aluminum nitride, germanium on the aluminum site next to zinc on the aluminum site (Ge_Al–Zn_Al), charge 0, atom: N with 1 Ge at 1.83 Å, 2 Al at 1.88 to 1.89 Å and 1 Zn at 2.06 Å, 1.8 Å from the defect
functional: DFT-r2SCAN
N Bader charge q (ground state): -1.99 e
change in N Bader charge relative to the perfect crystal: 0.42 e

the aqueous oxidation of the Al-As bond of Al(OH)2(H2O)-AsH2 (a cluster model of AlAs) by Br2, 3 further explicit waters, etchant at 1 mol/L, multistep oxidation
functional: ωB97M-V/SMD//B3LYP-D4
remark: this method missed its lab check; includes the metal's uptake of water; the metal may hold too few waters
Gibbs free energy of the reactant complex relative to the separated reactants at 25 °C: 4.7 kJ mol⁻¹
ΔG_rel of the first intermediate vs. separated reactants, oxidant dissociated, bond still intact, metal without any new group except water, 25 °C: -206.6 kJ mol⁻¹
ΔG of INT2 relative to the separated reactants (bond intact, oxidant cleaved, no new non-water ligand on the metal, 25 °C): -208.1 kJ mol⁻¹
G(TS3, Al-As breaking) − ΣG(isolated reactants) at 25 °C: -207.8 kJ mol⁻¹
ΔG of the product complex vs. separated reactants (25 °C): -283.3 kJ mol⁻¹

bare tetragonal SrTiO3(001), SrO-ended, ordered monolayer of the thiol C10H5F17S (R-SH → RS* + H*, R = 1H,1H,2H,2H-perfluorodecyl, H* on a surface anion), 1.65 molecules per nm², 1 per cell
functional: BEEF-vdW on rev-vdW-DF2 geometries
remark: not checked against measurements
average reaction energy per adsorbate (uncoated surface and gas as reference, negative = favourable): -2.24 eV

sapphire (aluminum oxide), iron interstitial (Fe_i), spin magnetic moments of 0 and 1 μB in charge states +2 and +1, respectively, metastable in charge state +1
functional: DFT-r2SCAN
remark: the spin is unsure; a lower electronic state was found; such values missed their lab check
PL band width W(0 K) for electron capture by the +2 state: 0.84 eV
PL FWHM (0 K, hole capture, initial charge +1): 0.82 eV

hydroxylated (101) surface of α-cristobalite SiO2, 4.9 OH nm⁻², all single silanols, reaction O-Cr(acac)2* + H2O → O-Cr(OH)(acac)* + Hacac (co-reactant's ligand exchange; following O-H* + Cr(acac)3 → O-Cr(acac)2* + Hacac; the grafted Cr is bonded to one O and one OH of the surface), 1.63 nm² supercell
functional: transition-state theory on ωB97M-V//r2SCAN+rVV10
remark: r2SCAN+rVV10 missed its lab check on barriers; a lower path may exist; the products lie above the transition state; the saddle may be that of another motion
common logarithm of the rate constant in s⁻¹ for the adsorbed reactant to cross the barrier at 300 °C: 3.0
common logarithm of the rate constant in s⁻¹ for the adsorbed reactant to cross the barrier at 400 °C: 4.4

m-hafnia, tin on the hafnium site next to yttrium on the hafnium site (Sn_Hf–Y_Hf), charge 0, spin 1/2, about C1 symmetry, nucleus: O with 3 Hf at 2.04 to 2.13 Å, 2.77 Å from the atom with the most spin
functional: r2SCAN on HSE06 geometries
quadrupolar coupling constant χ of oxygen-17: 0.62 MHz
atomic spin population (Voronoi partitioning): 0.029 electrons

wurtzite ZnO doped with Al (4.17% of cation sites), charge-compensated by cation vacancies (2.08% of cation sites), zero stress, one Zn45Al2O48 special quasirandom structure (SQS)
functional: DFT (LDA)
remark: not checked against measurements
κ⊥ (static, perpendicular to c, fixed strain): 9.24
static k value along c at fixed strain: 9.92

amorphous In-Ga oxide (In:Ga = 1:2), O atom (bonded to 1 In and 2 Ga; 2.34 Å from the defect) at an O vacancy holding one H (charge -1; as H on metal; the missing O was bonded to 3 Ga; nearest metals Ga at 1.6 Å, In at 2.2 Å, Ga at 2.3 Å, Ga at 2.9 Å and Ga at 3.4 Å)
functional: DFT-r2SCAN
remark: not checked against measurements; a learned potential made the glass; metals trap two of the electrons, and in HSE06 such forms are almost never as stable as charge +1; without the cell's charged background, about 0.2 eV higher per unit of positive charge; with the core hole its sign may differ
initial-state contribution to the O 1s binding energy shift from the average over O atoms in the defect-free film: 0.26 eV
O 1s binding energy shift in the initial-state approximation, relative to the same atom without the defect: -0.02 eV